Computed values

At the r2SCAN level, the ordered W0.5Mo0.5Si2(110) surface in P4/mmm (9.0 Å thick layer) shows an average nearest-neighbour interatomic distance of 2.531 Å, a distance between the top and bottom atomic planes of the slab of 6.884 Å and a minimum interatomic distance of 2.507 Å.